LaO₁₂Sb₂Sn₂Y [P31m, No. 157] was studied in DFT-HSE06 (remark: doubtful: it includes the strain energy of another functional's geometry), where its energy of mixing from LaSnSbO6 and YSnSbO6 in the P-31m structure equals -0.379 meV/atom.